First-principles data

| Compound | Symmetry | Case | Functional | Remark | Result |
|---|---|---|---|---|---|
| gas-phase dissociative ionization e⁻ + InMe(nPr) → In(nPr) + CH3⁺ + 2 e⁻ | - | - | B2GP-PLYP-D3(BJ)//ωB97X-D3(BJ) | not checked against measurements | thermochemical threshold energy at 0 K 10.82 eV |
| fluorine loss from adsorbed SiH2F2 (SiH2F2* → SiH2F* + F*) on the Mo/Si-terminated (110) slab of tetragonal MoSi2 | - | - | harmonic transition-state theory on rev-vdW-DF2 | this method missed its lab check on barriers; it probably has a faster way to split | log10 of the forward rate constant in s⁻¹ (200 °C) 4.4; log10 of the forward rate constant in s⁻¹ (300 °C) 5.9; log10 of the forward rate constant in s⁻¹ (400 °C) 7.0; log10 of the backward rate constant in s⁻¹ (300 °C, per site at unit coverages) 9.7; log10 of the reaction probability per collision from the gas (300 °C) -0.1 |
| silicon | - | zinc substitutional complexed with interstitial fluorine, charge 0, spin 1/2, about Cs symmetry, nucleus: Si with 1 Zn at 2.32 Å and 3 Si at 2.32 to 2.35 Å, 4.12 Å from the atom with the most spin, mean of 2 alike | r2SCAN on HSE06 geometries | - | net spin on the atom (in its Voronoi cell) 0.042 electrons |
| wurtzite GaN | P63mc | F on N's site, neutral, F relaxed off the site, like an interstitial beside a vacancy | DFT-PBEsol | - | distance from F to N (the nearest N among the neighbors of F and of its starting site) 2.53 Å; stretching force constant between F and N (the nearest N among the neighbors of F and of its starting site) 3.7 eV/Å²; distance from F to Ga (the 4th nearest Ga among the neighbors of F and of its starting site) 2.83 Å; stretching force constant between F and Ga (the 4th nearest Ga among the neighbors of F and of its starting site) 1.1 eV/Å² |
| ZnTe | F-43m | Sb on Zn's site | r2SCAN+rVV10 with HSE06 band edges | a charge may not be stable; a further charge may be stable | highest stable charge 2 e; lowest stable charge -2 e |
| gas-phase dissociative ionization e⁻ + SeH(OtBu) → SeH + OtBu⁺ (rearranged) + 2 e⁻ | - | - | r2SCAN-D4//ωB97X-D3(BJ) | not checked against measurements | thermochemical threshold energy at 0 K 7.98 eV |
| ferroelectric lithium tantalate | - | hafnium-on-lithium substitution | hybrid DFT (HSE06) | spin-orbit coupling matters here, and is left out; less sure for a partly filled d or f shell; the host's gap is unsure | transition level above valence band (+3/+2) 5.17 eV; transition level below conduction band (+3/+2) 0.32 eV |
| organosilicate glass (SiCOH) with CH2 as a quarter of its bridges (modelled as Si32C16O48H32) | - | reaction Si-O + HCl → Si-Cl + H-O of one molecule with one Si-O bond, at one 1.63 Å bond picked for a low product, with the attacked Si bonded to 3 O and 1 C, and the leaving O to 2 Si at an angle of 148° to the bond, with the molecule beside it, before it reacts | r2SCAN+rVV10 | the glass is a bond-switching model | distance from the attacked Si to the leaving O 1.63 Å; distance from the attacked Si to the molecule's Cl 3.83 Å; distance from the molecule's Cl to the transferred H 1.29 Å; distance from the leaving O to the transferred H 4.33 Å |